Computed values

- V$_{2}$ScNiLiO$_{8}$ (Cm), element: Li: r2SCAN+U binding energy averaged over all Li atoms in the crystal 4.67 eV per atom, average potential vs. Li metal for complete Li removal 4.67 V, volume expansion on Li insertion, relative to the empty host 4.8 %, ΔE vs. competing phases (all Li extracted) 78 meV atom⁻¹, voltage averaged over the extraction of all lithium 4.67 V
- LiCrSiO4 (Cmcm), element: Li: r2SCAN+U binding energy averaged over all Li atoms in the crystal 4.29 eV per atom, average potential vs. Li metal for complete Li removal 4.29 V, volume expansion on Li insertion, relative to the empty host 7.5 %, ΔE vs. competing phases (all Li extracted) 177 meV atom⁻¹, voltage averaged over the extraction of all lithium 4.29 V